DFT results

At the harmonic transition-state theory on r²SCAN+rVV10//rev-vdW-DF2 level, CHNH(ads) → CH(ads) + NH(ads) on Mo(111) (remark: the same calculation in rev-vdW-DF2 missed its lab check on barriers) shows a log10 of the forward rate constant in s⁻¹ at 200 °C of 8.6, a log10 of the forward rate constant in s⁻¹ at 300 °C of 9.4, a log10 of the forward rate constant in s⁻¹ at 400 °C of 9.9 and a common logarithm of the rate constant of the back reaction in s⁻¹ per site, at 300 °C and unit coverages of 1.1.
At the r²SCAN+rVV10 level, the removal of one surface atom as InF3(g) on fluorinated bixbyite In2O3(111), with 3.4 bridging F per nm², after replacing 1.1 O per nm² by 2 F each (1.78 nm² cell) (remark: not checked against measurements; an upper bound) shows a removal energy at the easiest site found, with any ligands taken from the surface of 6.13 eV.
At the r²SCAN+rVV10 level, the reaction Ru(chd)(CO)3 → Ru(chd)(CO)2* + CO (Ru(chd)(CO)3 = tricarbonyl(1,3-cyclohexadiene)ruthenium) on amorphous MoO3 surface bearing 4.1 OH groups per square nanometer, a model of the native oxide on Mo metal (1.46 nm² cell) (remark: not checked against measurements; one patch of a glass that a learned potential made) shows a reaction energy from the separated reactants to the separated products of 0.09 eV.
According to HSE06, the Na_i defect in α-Al2O3 in R-3c, #167 (with the pure elements as reservoirs) (remark: a lower state may be missing; not checked against measurements) has a defect formation enthalpy with the Fermi energy at midgap of 3.58 eV, a favored charge state for the Fermi level at the gap center of 1 e and an E_f(q = +1, E_F = E_VBM) of -0.47 eV.
At the HSE06 (partly with r²SCAN force constants) + T-matrix and Boltzmann transport level, the Au_Mg defect in rock-salt MgO (charge +1, 2 unpaired electrons, no free-carrier scattering, 1e20 defects/cm³) (remark: the same calculation in r2SCAN missed its lab check on dopants that give free carriers; the defect's scattering is probably a little low; leaves out scattering by the defect's spin or reorientation) shows an average inverse phonon lifetime due to defects at 2 THz of 7.6 ns⁻¹, an average inverse phonon lifetime due to defects at 3 THz of 120 ns⁻¹, an average inverse phonon lifetime due to defects at 4 THz of 470 ns⁻¹, an average inverse phonon lifetime due to defects at 6 THz of 82 ns⁻¹, an average inverse phonon lifetime due to defects at 8 THz of 52 ns⁻¹ and an average inverse phonon lifetime due to defects at 12 THz of 150 ns⁻¹.
At the HSE06 on r²SCAN+rVV10 geometries level, polar orthorhombic (Pca21) HfO2 with Sr on 6.25% of the cation sites and compensating vacancies on 3.12% of the O sites, with the dopants filling adjacent cation planes in turn, normal to the polar phase's b axis (stress-free, Hf30Sr2O62 cell, uniform polarization reversal with oxygen crossing the cation planes, through Pbcm) (remark: not checked against measurements) shows a ΔE_sw (switching barrier) of 226.3 meV per formula unit.
According to B2GP-PLYP-D3(BJ)//ωB97X-D3(BJ), the gas-phase dissociative electron attachment e⁻ + NiS → Ni + S⁻ (remark: not checked against measurements) has a thermochemical reaction threshold ΔE(0 K) of 1.12 eV.
At the RPBE level, the hcp Ru(10-10)/6.9 F atoms per nm²/hcp Ru(10-10) junction (listed from the bottom up, close-packed rows parallel) (remark: the same calculation in r2SCAN missed its lab check; an idealized interface; a lower structure may exist) shows a work of separation W_sep at the weakest plane of 2.19 J/m².